YBiMn2O6 (Pmc21) by r²SCAN => volume 11.7 Å³/atom
tetragonal PdNiH (P4/mmm, #123) by r²SCAN => volume 9.4 Å³/atom
tetragonal MnMg4S5 (I4/mmm, #139) by r²SCAN => net magnetic moment 0.00 μB/atom
monoclinic Fe7Ca2O11 (C2/m, #12) by r2SCAN+U => density 5.03 g/cm³, energy above competing phases 12 meV/atom